* rutile-type O2Ru, Ru-site Ag, 1 out of 8: PBEsol substitution energy 2.55 eV